DFT results

Q: What does hybrid DFT (HSE06) give for the (100) face of Y2Cu2O5 (space group C2/m, No. 12) (thickness t = 22.9 Å) (remark: doubtful: it includes the strain energy of another functional's geometry)?
A: The γ_surf is 0.70 J/m^2.

Task: estimate the DFT-PBEsol result for K2AgCoH6 (space group P-3m1).
Answer: formation energy -0.22 eV per atom